## amorphous Zn36Ga32Sn25Ge7 oxide
r²SCAN with HSE06's shift results
remark: a learned potential made the glass
refractive index at 633 nm: 1.985